DFT results

Q: What does PBEsol + non-self-consistent spin-orbit coupling on rescaled r²SCAN geometries give for Pt2Al3 in P-3m1 (remark: not checked against measurements)?
A: The bulk ballistic conductance per unit area along [10-10] at 300 K is 0.474 ×10¹⁵ S/m².

Task: estimate the DFT-r2SCAN result for iron diffusion by exchange with a vacancy in trimolybdenum silicide in Pm-3n (on Mo's site, paired with a vacancy of Mo) (remark: not checked against measurements; an upper bound; activation energies built on it missed their lab check).
Answer: barrier to long-range 3D migration 2.38 eV and energy of the highest solute–vacancy exchange transition state above the lowest-energy solute–vacancy pair 1.62 eV

Task: estimate the HSE06 ΔSCF result for an In atom (bonded to 5 O at 2.20 to 2.46 Å and 1 Al at 2.89 Å; 1.8 Å from the defect's centre; 1.0 Å into the amorphous In3GaZn2O8 from the interface) at an O vacancy (charge 0; 0.6 Å into the amorphous In3GaZn2O8 from the interface) in a stack of bilayer of a-Al2O3 on top of a-In3GaZn2O8 (remark: atoms' shifts narrowly missed their lab check; one small model of the interface).
Answer: XPS binding-energy shift of In 3d from the same atom's defect-free value -0.51 eV

Q: What does DD-RSH-CAM give for the ruthenium interstitial in InAl3As4 in P-43m (an ordered alloy)?
A: The closest ruthenium–aluminum distance, charge state +2 is 2.59 Å, the closest ruthenium–aluminum distance, charge state +1 is 2.55 Å and the closest ruthenium–aluminum distance, charge state 0 is 2.51 Å.

Task: estimate the r²SCAN+rVV10 result for a C atom (in C12H10Co2O6; bonded to C, O and Co, and to Al of the surface; one of 2 alike) of reacted dicobalt hexacarbonyl tert-butylacetylene (rearranged) on bare Al(111) (coverage 0.91 per nm²) (remark: other products may be lower).
Answer: C–C bond length 1.36 Å, C-O bond distance 1.40 Å, C-Co bond distance 1.97 Å, distance from adsorbate C to the bonded surface Al atom 2.12 Å and vertical offset Δz from the highest non-H atom of the pre-adsorption surface 2.1 Å

Q: What does DFT-r2SCAN give for defect complex of an oxygen vacancy and an added hydrogen atom near the a-Al2O3/a-SiO2 heterointerface (1.2 Å into the amorphous Al2O3 from interface 2) (remark: one site in one model; a lower structure may be missing; the passivant doesn't stay bonded at the defect; includes a wider rearrangement of the stack; an unsure charge correction; not checked against measurements)?
A: The energy required to remove the H atom to a free atom, with the Fermi level at the VBM of amorphous Al2O3 is 3.63 eV.

Q: What does r²SCAN-D4//ωB97X-D3(BJ) give for the gas-phase dissociation Sc(tBu)Cl2 → Sc(tBu)Cl + Cl (remark: not checked against measurements)?
A: The bond dissociation energy (BDE) at 0 K is 5.40 eV.

Task: estimate the r²SCAN+rVV10 result for the band of the O-H stretch of OH bonded to Hf (the 2nd highest in wavenumber of 3 such; one mode per cell) at the reacting site before the step Hf-O-H* + GaMe3 → Hf-O-GaMe2* + CH4 (earlier: HfCl4 binds at O-H and loses Cl as HCl, then H2O replaces the grafted group's Cl with OH, releasing HCl (three times)) on hydroxylated α-cristobalite SiO2(101) (single silanols, 4.9 OH/nm²) (1.6 nm² cell) (remark: such values missed their lab check in r2SCAN+rVV10).
Answer: harmonic vibrational frequency 3852 cm-1, Morse-estimated fundamental ν01 3667 cm-1 and harmonic wavenumber after deuteration (H → D) 2806 cm-1

Task: estimate the r²SCAN+rVV10//rev-vdW-DF2 result for IrCl(CO)3 on the (111) surface of iridium precovered with 7.8 silicon atoms per nm² (1.03 nm² cell) (remark: the same calculation in rev-vdW-DF2 missed its lab check on clean surfaces; a bond is so stretched that an adsorbate may be little more than its pieces; it may split as it lands).
Answer: surface binding energy of the adsorbate, Eb (negative if bound) -3.25 eV and adsorption energy relative to that on the clean surface (positive = destabilized) 0.70 eV

Q: What does DFT-r2SCAN give for a lanthanum substitutional on zirconium in zircon-type ZrSiO4 (charge -1) (remark: such values missed their lab check, which had only other elements)?
A: The initial-state Zr 3d core-level shift (CLS) in binding energy vs. pristine bulk, mean over 4 atoms 3.7 Å from the defect centre is -0.29 eV.

Q: What does r²SCAN molecular dynamics give for the recoil ejection of Cl from the surface of chlorinated m-HfO2(-111) with 2.3 on-top Cl and 6.9 bridge-site Cl per nm² (kick along the outward normal to the Cl atom, which has 3 Cl-Hf bonds to the surface and lies 0.47 Å below the highest atom, 1.31 nm² cell at 0 K, one trajectory after a recoil of 5.999 eV) (remark: the fragment may still share charge with the slab where its flight was stopped)?
A: The outward normal displacement of Cl at t = 9.34 fs is 0.52 Å, the outward normal displacement of Cl at t = 19.93 fs is 1.06 Å, the outward normal displacement of Cl at t = 32.05 fs is 1.59 Å, the outward normal displacement of Cl at t = 43.55 fs is 2.03 Å, the outward normal displacement of Cl at t = 59.26 fs is 2.55 Å and the outward normal displacement of Cl at t = 76.92 fs is 3.07 Å.

Q: What does HSE06 + one-dimensional multiphonon theory give for a pair made of substitutional aluminum and a carbon vacancy in cubic diamond (carbon) (net spin 1 μB at charge 0 and 2 μB at charge -1) (remark: from an extrapolated curve; other routes probably dominate; such values missed their lab check badly, and real capture can be far faster)?
A: The direct nonradiative multiphonon hole capture cross section at T = 300 K, initial charge state -1 is 3.8e-24 cm², the direct nonradiative multiphonon hole capture cross section at T = 150 K, initial charge state -1 is 2.9e-24 cm², the direct nonradiative multiphonon hole capture cross section at T = 450 K, initial charge state -1 is 1.3e-23 cm², the Cp (300 K, direct multiphonon capture, defect charge q = -1 before capture) is 5.7e-17 cm³/s and the local Arrhenius activation energy of the cross-section for capturing a hole at charge -1, near 300 K is 0.05 eV.

Task: estimate the transition-state theory on r²SCAN+rVV10 result for the reaction OH* + N2H4 → NHNH2* + H2O (surface group's replacement) on hydroxylated bixbyite In2O3(111) surface with a bridging OH density of 3.4 nm⁻² (1.78 nm² cell) (remark: not checked against measurements; the barrier may be largely the molecule's release from another site; the products lie above the transition state).
Answer: lg(k/s⁻¹), adsorbed state → TS, at 100 °C 2.0, lg(k/s⁻¹), adsorbed state → TS, at 200 °C 4.4, lg(k/s⁻¹), adsorbed state → TS, at 300 °C 6.0 and lg(k/s⁻¹), adsorbed state → TS, at 400 °C 7.1

Task: estimate the PBE0-D3(BJ) on r²SCAN+rVV10 geometries result for the reaction Ga-O + H2S → Ga-SH + H-O of one molecule with one Ga-O bond in Ga2O3 glass (at one 1.85 Å bond picked as typical, with the attacked Ga bonded to 5 O, and the leaving O to 2 Ga at an angle of 126° to the bond) (remark: not checked against measurements; a learned potential made the glass; other bonds change too; the search is unsure in glasses with a metal).
Answer: pre-reactive complex energy relative to the separated reactants (free molecule and empty glass) 1.39 eV

Q: What does DFT-PBEsol give for 6.25 cat% Sr-doped polar orthorhombic HfO2 (Pca21) with charge-compensating vacancies on 3.12% of the oxygen sites and dopants sequentially filling neighboring cation layers perpendicular to the c axis (stress-free, Hf30Sr2O62 cell, uniform polarization reversal with oxygen crossing the cation planes, through Pbcm) (remark: not checked against measurements)?
A: The polarisation switching barrier is 155.0 meV per formula unit, the reaction energy of polarization switching, E_final − E_initial, without dopant rearrangement is -0.1 meV per formula unit and the spontaneous polarisation along c, taken as half the switched charge is 60.2 μC/cm².

Task: estimate the RPBE//r²SCAN+rVV10 result for the reaction O-H* + Zr(MeCp)2Me(OMe) → O-Zr(MeCp)2Me* + MeOH (first ligand exchange) on hydroxylated m-ZrO2(-111) with 4.5 bridging OH per nm² (1.33 nm² cell) (remark: r2SCAN+rVV10 missed its lab check on barriers; a higher saddle may lie on the way).
Answer: barrier height ΔE‡ referenced to the adsorbed reactant state 0.46 eV, ETS relative to the separated reactants 1.48 eV, activation barrier for the reverse reaction, starting from the adsorbed products 0.20 eV and effective activation barrier E_eff (maximum height of any state above any preceding state, desorption included) 1.48 eV